Computed values

crystal & system & functional & remark & mean d(C-Zr) of the bonds to the surface [angstrom] & mean d(C-O) of the bonds to the surface [angstrom] & mean Q_Bader of a molecule's largest adsorbed fragment [e] & dipole moment change per cell with respect to the uninhibited surface (positive end outward = positive) [e Å] \\
\hline
hydroxylated monoclinic ZrO2(-111), with 4.5 bridging OH per nm² & full inhibitor layer of 3-hexyne (bound by hexyne + H* → C6H11*), 1.33 nm² cell, 3.0 molecules per nm² & r2SCAN+rVV10 & sensitive to the site; this layer may not form & 2.70 & 1.33 & 0.61 & 0.26 \\